Calculated properties

compound  space group  system  functional  remark  result
4H-SiC  P63mc  Mg on C's site, 4H polytype, quasi-cubic (k) C site, charge +2, 2 unpaired electrons, Mg relaxed off the site, no free-carrier scattering, 1e20 defects/cm³, averaged over directions  PBEsol (partly with r²SCAN force constants) + T-matrix and Boltzmann transport  the same calculation in r2SCAN missed its lab check on dopants that give free carriers; the defect's scattering is probably a little low; leaves out scattering by the defect's spin or reorientation; may not be converged in the phonon mesh; from a small supercell, whose images affect the defect strongly  κ_lat at room temperature with boundary scattering (L = 20 nm) 20.9 W/m-K; κ_lat at room temperature with boundary scattering (L = 100 nm) 40.3 W/m-K; κ_lat at room temperature with boundary scattering (L = 1000 nm) 67.9 W/m-K
amorphous In-Zn-O with In:Zn = 1:2  -  In atom (neighbours O at 2.06, 2.23, 2.23, 2.25, 2.26 and 2.38 Å; nearest metal Zn at 3.00 Å; 2.68 Å from the defect) at interstitial H (charge 0; as H on metal; nearest metals Zn at 1.7 Å, Zn at 1.8 Å, In at 2.3 Å, In at 2.7 Å and Zn at 3.5 Å)  HSE06 on r²SCAN geometries  a learned potential made the glass; this method's Ga and In couplings were 30 to 70% too small in two measured radicals; the isotropic part lacks core polarization; this form is never the stable one in HSE06  ¹¹⁵In hyperfine tensor average (Axx + Ayy + Azz)/3 -46.3 MHz; ¹¹⁵In hyperfine coupling tensor principal component (smallest in magnitude) -45.5 MHz; intermediate-magnitude principal value of the ¹¹⁵In hyperfine tensor -46.2 MHz; ¹¹⁵In A-tensor principal value (largest by absolute value) -47.2 MHz
reaction Ru(CH3CH)Cp(CO)2* → RuCp(CO)2* + CH3CH* on Ru(10-11)  -  -  RPBE//rev-vdW-DF2  the barrier may be far too high, as the path may not begin at the reactant's lowest pose  reaction barrier measured from the adsorbed reactant 0.75 eV
gas-phase reaction of Al(N(CH3)2)3 with SiH4 to form Al(N(CH3)2)2(SiH3) and HN(CH3)2  -  -  transition-state theory with Eckart tunneling on r²SCAN-D4//ωB97X-D3(BJ)  not checked against measurements  log10(k∞/cm³ molecule⁻¹ s⁻¹) at 100 °C -24.0; log10(k∞/cm³ molecule⁻¹ s⁻¹) at 200 °C -21.6; log10(k∞/cm³ molecule⁻¹ s⁻¹) at 300 °C -20.0; log10(k∞/cm³ molecule⁻¹ s⁻¹) at 400 °C -18.8
gas-phase dissociative electron attachment e⁻ + Ru(CO)3(tBu-dad) → Ru(CO)3 + tBu-dad⁻  -  tBu-dad: 1,4-di-tert-butyl-1,4-diazabutadiene  PBE0-D3(BJ)//ωB97X-D3(BJ)  not checked against measurements  minimum energy thermochemically required for the reaction at 0 K 2.45 eV
amorphous InGaZnO4 with a low mass density of 5.24 g cm⁻³  -  In atom (bonded to 4 O and 1 H; to 5 O without the defect; 1.81 Å from the defect) at an O vacancy holding one H (charge -1; as H on metal; the missing O was bonded to 1 In and 2 Zn; nearest metals Zn at 1.9 Å, In at 2.4 Å, Zn at 2.8 Å, Ga at 3.2 Å and Ga at 3.4 Å)  LAK on r²SCAN geometries  such values missed their lab check, which had only other elements; a learned potential made the glass; metals trap two of the electrons, and in HSE06 such forms are almost never as stable as charge +1  ¹¹⁵In NMR quadrupolar coupling parameter C_Q 362 MHz
Al8Mo3  C2/m  Cl on Al's site, the 4i Al site whose nearest neighbor is Al at 2.68 Å, cell with β = 101°  PBEsol + defect scattering theory  not checked against measurements; only the initial slope, as a whole at.% may add far less; may not be converged with the cell's size  direction-averaged residual resistivity per atomic percent in the dilute limit 13000 μΩ cm per at.%
TiCl4 adsorbed on clean Ge(100)-(2×2), primitive cell, buckled dimers  -  coverage 0.78 per nm², intact  r²SCAN+rVV10  this method missed its lab check  E_ads (negative for stable adsorption) -1.15 eV
gas-phase CO elimination from Co(SiCl3)(CO)⁻ yielding Co(SiCl3)⁻  -  -  ωB97M-V//ωB97X-D3(BJ)  not checked against measurements; a ground state's spin is unsure  dissociation energy D_0 1.79 eV
Rh⁻ + OAc channel in DEA to Rh(OAc) in the gas phase  -  -  PBE0-D3(BJ)//ωB97X-D3(BJ)  not checked against measurements; an atom's spin-orbit lowering may be too small  minimum energy thermochemically required for the reaction at 0 K 2.47 eV
gas-phase reaction Ni(CH2CHCH2)2 → Ni + CH2CHCH2CH2CHCH2  -  -  ωB97M-V//PBE0-D3(BJ) in PySCF  not checked against measurements; unsure, as CCSD(T) disagrees; a ground state's spin is unsure  molar enthalpy of reaction at 298 K 243.9 kJ/mol
gas-phase reaction Mg(NEt2)2 + NH3 → Mg(NH2)(NEt2) + HNEt2  -  -  CCSD(T)//PBE0-D3(BJ)  not checked against measurements  reaction enthalpy change, ΔH_rxn (298 K) 5.3 kJ/mol
hexagonal lanthanum oxide  -  defect pair of a substitutional nitrogen impurity at the oxygen site and a lanthanum vacancy, charge +1, spin 1/2, on the O site with 4 La at a mean 2.39 Å, about C1 symmetry, nucleus: La with 7 O at 2.36 to 2.67 Å, 3.93 Å from the atom with the most spin  HSE  the isotropic part lacks core polarization  ¹³⁹La isotropic hyperfine coupling constant 7.02 MHz; anisotropic ¹³⁹La hyperfine coupling constant b (A∥ = a + 2b) 1.64 MHz
cyclo[CCCH(O)CHCHCH] adsorbed on Ir(211)  -  -  RPBE//rev-vdW-DF2  the same calculation in rev-vdW-DF2 missed its lab check  formation energy relative to H2O(g), CH4(g) and H2(g) 8.66 eV
rock salt AlN with Sc on 50% of the cation sites  -  stress-free, one quasi-random Al24Sc24N48 cell  r²SCAN+rVV10  -  volume/cation 19.75 Å^3
the gas-phase dissociation α-terpinene → C9H13 (SMILES C[CH]C1=CC=C(C)CC1) + CH3  -  parent molecule: 1-isopropyl-4-methyl-1,3-cyclohexadiene  CCSD(T)//ωB97X-D3(BJ)  not checked against measurements  bond dissociation energy at 0 K 2.90 eV